Computed values

With r2SCAN+U, we obtain for NaMn(CO3)(PO4) (P21) a DOS effective mass m_d* of the conduction band of 7.8 m0, a N_c at 300 K of 5.5e+20 per cm³, a separation between the lowest conduction band and the next one of the same spin of 0.06 eV, an effective mass of holes of 6.4 m0, a hole DOS mass m_dh of 9.1 m0 and a N_v at 300 K of 6.9e+20 per cm³.

Calculations on Ti8PdSn2 (C2/m) with DFT-r2SCAN yield an elastic tensor component C44 of 80.3 GPa, an elastic tensor component C55 of 40.5 GPa, an elastic tensor component C66 of 34.4 GPa, an elastic tensor component C15 of -1.0 GPa, an elastic tensor component C25 of 23.4 GPa and an elastic tensor component C35 of -21.2 GPa.

Calculations on ErPtF7 (P21/c) with DFT-r2SCAN yield a modulus of rigidity of 35.6 GPa, a modulus of elasticity of 89.7 GPa, a Poisson coefficient of 0.26, a density of 6.71 g/cm3, a bulk modulus of 59.3 GPa and an A_U of 2.3.

Calculations on PtCu2Au3 (C2/m) with DFT-r2SCAN yield an electronic density of states N(E_F) with SO coupling of 0.31 per eV per atom.

With DFT-r2SCAN, we obtain for ordered Pd2Sb0.5As0.5 (Cmc21) a volume-normalised absorption cross-section of a small spherical particle in water over 400–700 nm of 19 μm²/μm³ and a volume-normalised absorption cross-section of a small spherical particle in water over 700–1350 nm of 4.4 μm²/μm³.

With r2SCAN+U, we obtain for ZnMnRuO6 (P42nm) a DOS effective mass m_d* of the conduction band of 7.1 m0, a N_c at 300 K of 4.7e+20 per cm³, a separation between the lowest conduction band and the next one of the same spin of 0.00 eV, an effective mass of holes of 3.9 m0, a hole DOS mass m_dh of 7.2 m0 and a N_v at 300 K of 4.9e+20 per cm³.

Calculations on Li2PbNpSe4 (P2/m) with DFT-r2SCAN yield an absolute value of the spin moment μ_S at the Np site (SOC included) of 2.92 μB.

With r2SCAN+rVV10 shifted to the HSE06 gap, we obtain for RbAuSeS2 (C2/c) a long-wavelength index of refraction of 2.41, a high-frequency dielectric constant ε_∞ of 5.82, an optical constant n at 589 nm of 2.64, a double refraction at long wavelengths of 0.408, an optical birefringence at 589 nm of 0.575 and a direct-transition absorption onset at α = 1 × 10⁴ cm⁻¹ of 2.61 eV.

Calculations on W3O8 (P2/c) with r2SCAN+U yield a d_NN(W–O) of 1.78 Å.

Calculations on HAsO2 (Pna21) with DFT-HSE06 yield a calculated direct gap E_g^dir of 5.09 eV and a calculated SOC-corrected band gap of 5.02 eV.

With DFT-r2SCAN, we obtain for La2Cu2Zn (Cmmm) a volume-normalised absorption cross-section of a small spherical particle in water over 400–700 nm of 24 μm²/μm³ and a volume-normalised absorption cross-section of a small spherical particle in water over 700–1350 nm of 4.6 μm²/μm³.

Calculations on Mg4Zn3Sb2O12 (C2/c) with DFT-r2SCAN yield an elastic tensor component C44 of 93.2 GPa, an elastic tensor component C55 of 95.1 GPa, an elastic tensor component C66 of 94.3 GPa, an elastic tensor component C15 of 14.7 GPa, an elastic tensor component C25 of -2.8 GPa and an elastic tensor component C35 of 13.5 GPa.

Calculations on La3Pd3Ge (Imm2) with DFT-r2SCAN yield a plasma energy of 2.74 eV, an RMS Fermi velocity of 3.76 ×10⁵ m/s, a product of resistivity and mean free path of 26.2 ×10⁻¹⁶ Ω m², a smallest intraband plasma frequency of 2.15 eV, a largest intraband plasma frequency of 3.03 eV and a resistivity–mean free path product along the best axis of 21.1 ×10⁻¹⁶ Ω m².

Calculations on Cs5H3Br2 (C2/m) with r2SCAN+rVV10 shifted to the HSE06 gap yield a direct-transition absorption onset at α = 1 × 10⁴ cm⁻¹ of 3.89 eV, a calculated absorption edge offset above E_g of 0.05 eV, a direct-transition absorption onset at α = 10 × 10⁴ cm⁻¹ of 4.55 eV, a linear absorption coefficient (direct transitions, 589 nm) of 0.00 per μm and an ideal solar cell efficiency η (thickness L = 0.5 μm, direct absorption) of 0.1 %.

With DFT-r2SCAN, we obtain for RhCuAl2 (P4/mmm) an Al-site V_zz of -1.48 ×10²¹ V/m², an Al-site field-gradient asymmetry parameter of 0.69, an abs(C_Q) for Al of 5.25 MHz and a highest ν_NQR(Al) of 1.46 MHz.

With DFT-r2SCAN, we obtain for HfMn4Sn (F-43m) a smallest manganese–manganese separation d_min of 2.55 Å, a d_NN(Hf–Mn) of 3.00 Å and a d_NN(Mn–Sn) of 3.00 Å.

Calculations on C4H8N3O3P (P21) with DFT-HSE06 yield a calculated band gap of 3.5 eV.

With r2SCAN+rVV10, we obtain for LiAgPdBr6 (P-31c) a DOS effective mass m_d* of the conduction band of 4.4 m0, a N_c at 300 K of 2.3e+20 per cm³, an energy separation to the next conduction band of 0.00 eV, an effective mass of holes of 1.1 m0, a hole DOS mass m_dh of 2.4 m0 and a N_v at 300 K of 9.4e+19 per cm³.

Calculations on ordered InAs0.25P0.75 (P-43m) with r2SCAN+rVV10 yield a compression modulus of 68 GPa.

With DFT-r2SCAN, we obtain for Ti5MoRu4 (P4/mmm) a compression modulus of 218 GPa.

With r2SCAN+rVV10, we obtain for KCuIrBr6 (C2) a net magnetization of 0.1 μB per atom.

Calculations on LiMgPd4Sn2 (R-3m) with DFT-r2SCAN yield an unscreened Drude plasma energy of 7.23 eV, a minimum unscreened ħω_p over polarizations of 7.00 eV, a first (lowest) plasmon energy of 12.30 eV, a localized surface plasmon resonance quality factor −ε_1/ε_2 at 633 nm of 2.3, a fraction of incident sunlight absorbed by an opaque specimen of 27 % and a visible light transmittance of a 10 nm film of 67 %.

With DFT-HSE06, we obtain for PtAsP (P21/c) a calculated band gap of 0.0 eV.

Calculations on SrPtWO6 (P312) with DFT-r2SCAN yield an E(VB) − E(VB−1) of 0.23 eV.